First-principles data

[r2SCAN+rVV10] orthorhombic CuO (Cmce): density of states within about 0.2 eV of the Fermi energy = 0.644 states/eV per atom
[DFT-r2SCAN] trigonal RuIr₃Ni₂Si₃ (P3m1), uniaxial [0001] strain of -3%, laterally clamped: density of states within about 0.2 eV of the Fermi energy = 0.634 states/eV per atom